Crystal	Symmetry	Case	Method	Average In 3d5/2 binding energy (core-hole method) [eV]	Largest In 3d5/2 core-level shift between any two sites [eV]
Cs₃MgInSn₃	No. 11	element: In	r2SCAN, with a core hole	443.37	0.00